First-principles data

| crystal | space group | case | theory | directionally averaged hole effective mass (harmonic mean) [m₀] | total energy per atom referenced to zero strain [meV atom⁻¹] | average of the two in-plane principal stresses (tension taken as positive) [GPa] |
|---|---|---|---|---|---|---|
| WMoS4 | R3m | +1% biaxial strain in the (0001) plane | PBE+D3(BJ) | 0.610 | 2.805 | 2.773 |
| Al2O3 | R3m | -3% biaxial strain in the (0001) plane | r²SCAN | 0.811 | 34.46 | -21.39 |